La2IrB10 (#55) / DFT-r2SCAN / nearest neighbours (B–B): 1.70 Å / nearest neighbours (Ir–B): 2.24 Å / nearest neighbours (La–B): 2.98 Å